Calculated properties

compound  symmetry  system  functional  calculated electronic band gap [eV]
Ti2VSi3  Amm2  under 12 GPa  DFT-LDA  0.00
wolframite-type ScTaO4  P2/c  +1% uniaxial strain along [100]  HSE06 hybrid DFT  5.77
Na4Br2IClF4  Amm2  -  HSE06 hybrid DFT  3.12
GaAl4P5  I-4  -0.8% biaxial strain in the (001) plane  HSE06 hybrid DFT  2.23